r2SCAN+rVV10 run on LiSe2SnTl (C2/m, No. 12) finished: average atomic basin volume of lithium from Bader analysis = 3.7 Å3, average atomic basin volume of thallium from Bader analysis = 30.8 Å3, average atomic basin volume of tin from Bader analysis = 28.6 Å3, average atomic basin volume of selenium from Bader analysis = 35.8 Å3
hybrid DFT (HSE06) run on AsHO4Sr (P2/c, No. 13) finished: computed E_g^dir = 5.64 eV, computed E_g (with SOC) = 5.64 eV
DFT (r2SCAN) run on GaMn4Ti (C2/m, No. 12) finished: mean Bader charge on titanium atoms = 1.08 e, mean Bader charge on manganese atoms = -0.08 e, mean Bader charge on gallium atoms = -0.74 e
DFT (r2SCAN) run on Au9La2Zn3 (C222, No. 21) finished: formation energy = -0.56 eV/atom
DFT (r2SCAN) run on Ag5InLa12 (Immm, No. 71) finished: smallest silver–silver separation d_min = 2.81 Å, nearest-neighbour bond length d(La–Ag) = 3.10 Å, nearest-neighbour bond length d(La–In) = 3.39 Å
DFT (r2SCAN) run on CaNiP2Pd (I-4m2, No. 119) finished: formation energy = -0.88 eV/atom
DFT (r2SCAN) run on LiSn (P2/m, No. 10) finished: CIE L* = 89, CIELAB a* = -2, b* = 0.00, metric chroma C*_ab = 2
DFT (r2SCAN) run on YZnGa3 (C2) finished: ρλ along the worst axis = 32.1 ×10⁻¹⁶ Ω m²